Simulation summary

[a learned potential, quasi-harmonic to first order, on a structure that the potential relaxed and DFT didn't] NiCa₄O₆ (R3̄c, #167): MLIP-predicted CLTE at T = 300 K, averaged over the three axes = 11.6 10⁻⁶/K, linear thermal expansivity α averaged over 300–1000 K with a machine-learned force field = 13.3 10⁻⁶/K, Grüneisen γ (300 K, ML potential) = 1.53, constant-volume temperature derivative of pressure at 300 K from a machine-learned force field = 4.16 MPa/K, lattice thermal expansion coefficient (1/a)(da/dT) at 300 K with an ML potential = 12.8 10⁻⁶/K, linear thermal expansion coefficient along the b axis at 300 K from a machine-learned potential = 12.8 10⁻⁶/K
[PET-OMAD, quasi-harmonic to first order (on a structure that the potential relaxed and DFT didn't)] NbP₂ (C2/m, #12): MLIP-predicted CLTE at T = 300 K, averaged over the three axes = 5.1 10⁻⁶/K, linear thermal expansivity α averaged over 300–1000 K with a machine-learned force field = 5.8 10⁻⁶/K, Grüneisen γ (300 K, ML potential) = 0.95